{"formula": "chalcopyrite cadmium germanium arsenide", "sg": "I-42d", "case": "Ag_Ge defect, 1 out of 8", "xc": "MACE-MPA-0 (machine-learned potential)", "substitutional energy [eV]": 1.3}
{"formula": "monoclinic Ti2B3", "sg": "C2/c", "case": "Al_B defect (site 3 of 3), 1 out of 30", "xc": "r2SCAN+D3(BJ)-ATM", "remark": "doubtful: it includes the strain energy of another functional's geometry", "substitutional energy [eV]": 3.4}
{"formula": "cubic ZrNi4In", "sg": "F-43m", "case": "Au_Ni defect, 1 out of 16", "xc": "SOGGA", "substitutional energy [eV]": 0.5}
{"formula": "Zr5ZnSn3", "sg": "P63/mcm", "case": "Ga substituting for Sn, 1 in 12", "xc": "hybrid DFT (HSE06)", "remark": "doubtful: it includes the strain energy of another functional's geometry", "substitutional energy [eV]": 0.4}
{"formula": "vanadium aluminum carbide MAX phase", "case": "Si_C defect, 1 out of 8", "xc": "DFT (r2SCAN)", "substitutional energy [eV]": 4.4}
{"formula": "15R-silicon carbide", "sg": "R3m", "case": "Ge_Si defect (site 5 of 5), 1 out of 35", "xc": "DFT (PBEsol)", "remark": "doubtful: the cell isn't fully relaxed", "substitutional energy [eV]": 1.3}
{"formula": "trigonal Y3IrPd2Al3", "sg": "P31m", "case": "Pt_Pd defect, 1 out of 6", "xc": "r2SCAN+SOC", "substitutional energy [eV]": -0.9}
{"formula": "rhombohedral SrY2Al9", "sg": "R-3m", "case": "Zr_Sr defect, 1 out of 4", "xc": "r2SCAN+SOC", "substitutional energy [eV]": 0.6}
{"formula": "Sc2AuAg3", "sg": "P4mm", "case": "Zr substituting for Sc (next to 9 Ag and 1 Au), 1 in 8", "xc": "DFT (PBEsol)", "substitutional energy [eV]": 0.6}
{"formula": "Sb4STe5", "case": "As substituting for Te (site 3 of 3) in a sheet, 1 in 10", "xc": "DFT (r2SCAN)", "remark": "doubtful", "substitutional energy [eV]": 0.8}
{"formula": "Ti4O5", "sg": "I4/m", "case": "Cd substituting for Ti, 1 in 16", "xc": "DFT (PBEsol)", "substitutional energy [eV]": 4.7}
{"formula": "A15 triniobium aluminide", "sg": "Pm-3n", "case": "Au_Nb defect, 1 out of 24", "xc": "rev-vdW-DF2", "remark": "doubtful: it includes the strain energy of another functional's geometry", "substitutional energy [eV]": -0.6}
{"formula": "tetragonal V4MnAl", "sg": "P4/mmm", "case": "Nb_V defect (next to 4 Al, 1 Mn and 9 V), 1 out of 16", "xc": "hybrid DFT (HSE06)", "substitutional energy [eV]": 0.3}
{"formula": "tetragonal Ta2MoCo9", "sg": "P4/mmm", "case": "Cu_Co defect (site 3 of 4), 1 out of 36", "xc": "SevenNet-0 (machine-learned potential)", "substitutional energy [eV]": 0.7}
{"formula": "6R-tantalum diselenide", "sg": "R3m", "case": "Re_Ta defect (site 2 of 2), 1 out of 8", "xc": "hybrid DFT (HSE06)", "remark": "doubtful: it includes the strain energy of another functional's geometry", "substitutional energy [eV]": 0.9}
{"formula": "tetragonal La2PdO2", "sg": "I4/mmm", "case": "Sr_La defect, 1 out of 10", "xc": "DFT (PBEsol)", "substitutional energy [eV]": 1.4}
{"formula": "monoclinic K2ScBiTe4", "sg": "P2/m", "case": "As_Te defect (next to 2 Bi, 3 K and 1 Sc), 1 out of 16", "xc": "r2SCAN+SOC", "remark": "doubtful: it includes the strain energy of another functional's geometry", "substitutional energy [eV]": 1.5}
{"formula": "double perovskite Ba2CdWO6", "sg": "Fm-3m", "case": "Li substituting for Cd, 1 in 4", "xc": "DFT (LDA)", "remark": "doubtful: it includes the strain energy of another functional's geometry", "substitutional energy [eV]": -0.2}
{"formula": "Ta3W13", "sg": "Amm2", "case": "Nb substituting for Ta (next to 2 Ta and 6 W), 1 in 6", "xc": "hybrid DFT (HSE06)", "substitutional energy [eV]": 0.1}
{"formula": "monoclinic ordered In0.125Al0.875N", "sg": "Pm", "case": "As_N defect (site 5 of 8), 1 out of 16", "xc": "PBEsol+D3(BJ)", "remark": "doubtful: it includes the strain energy of another functional's geometry", "substitutional energy [eV]": 5.9}
{"formula": "tetragonal Fr2AsCl5", "sg": "I4mm", "case": "Br_Cl defect (site 2 of 2), 1 out of 20", "xc": "DFT (r2SCAN)", "remark": "doubtful: the cell isn't fully relaxed", "substitutional energy [eV]": 0.3}
{"formula": "trigonal Co2AlSi2", "sg": "P-3m1", "case": "Ge_Co defect, 1 out of 12", "xc": "DFT (PBEsol)", "substitutional energy [eV]": 3.2}
{"formula": "Cu2CdSnS2Se2", "sg": "Fmm2", "case": "Te substituting for Se, 1 in 8", "xc": "hybrid DFT (HSE06)", "substitutional energy [eV]": 0.5}
{"formula": "triclinic ordered In0.5Al0.5P0.25Sb0.75", "sg": "P1", "case": "Te_Sb defect (site 1 of 3), 1 out of 12", "xc": "DFT (LDA)", "substitutional energy [eV]": 0.2}